Simulation summary

1. AlPdAu6 (space group I4/mmm): PET-OMat-S (machine-learned potential) bulk modulus 133 GPa
2. Zr6AlGa2N3 (space group #12): HSE06 bulk modulus 152 GPa
3. Nb2PtNi (space group #139): PET-OMat-S (machine-learned potential) bulk modulus 201 GPa
4. Cs2LiAlCl6 (space group #225): PET-OMAD-S (machine-learned potential) bulk modulus 24 GPa
5. Ca2Li3 (space group #164): PBEsol bulk modulus 14 GPa
6. RbZnAlBr6 (space group #149): HSE06 bulk modulus 16 GPa
7. TiSi2C3 (space group #156): PET-OMAD-S (machine-learned potential) bulk modulus 190 GPa
8. La2SrSnO6 (space group R-3): LDA bulk modulus 104 GPa
9. cotunnite-type PbBr2 (space group #62): PET-OMAD-S (machine-learned potential) bulk modulus 20 GPa
10. MoIn4 (space group #229): PBEsol bulk modulus 79 GPa
11. GaAlAsSb (space group #26): PET-MAD-S 1.6+D3(BJ) (machine-learned potential) bulk modulus 60 GPa
12. BaCu2O3 (space group #65): HSE06 bulk modulus 93 GPa
13. NaGaP2Se3S3 (space group #1): PET-OMat-S+D3(BJ) (machine-learned potential) bulk modulus 26 GPa
14. Ga3Al4P6Sb (space group #160): PBEsol bulk modulus 79 GPa
15. SrGaBS4 (space group #125): PBEsol bulk modulus 41 GPa
16. Ba2CuAgN (space group P4/mmm): HSE06 bulk modulus 48 GPa
17. Zr4C2SSe (space group #187): MACE-MPA-0 (machine-learned potential) bulk modulus 162 GPa
18. BaCuAs (space group #187): HSE06 bulk modulus 54 GPa
19. TaAu2 (space group #194): PET-OMat-S (machine-learned potential) bulk modulus 187 GPa
20. ScAuIn (space group F-43m): LDA bulk modulus 106 GPa
21. RuZr (space group R-3m): PET-OMAD-S (machine-learned potential) bulk modulus 184 GPa
22. CdMg3STe3 (space group #160): PBEsol bulk modulus 42 GPa
23. K2AgIrH6 (space group P-3m1): rev-vdW-DF2 bulk modulus 23 GPa
24. Pd2CuSn (space group #139): MACE-MPA-0 (machine-learned potential) bulk modulus 130 GPa
25. Ti2V3C4 (space group #12): PBEsol bulk modulus 241 GPa
26. In2Ga5N7 (space group #160): MACE-MPA-0+D3(BJ) (machine-learned potential) bulk modulus 146 GPa
27. Y3In2Ag (space group #164): PET-OMAD-S (machine-learned potential) bulk modulus 61 GPa
28. Sc2GaC (space group #160): PBEsol bulk modulus 92 GPa
29. Na2CoSnO4 (space group P2/m): PBEsol bulk modulus 104 GPa
30. Na2TiCrSe4 (space group #10): PBEsol bulk modulus 51 GPa
31. TiNiCuAl (space group #216): r2SCAN bulk modulus 165 GPa
32. InGaTe5 (space group #36): rVV10 bulk modulus 21 GPa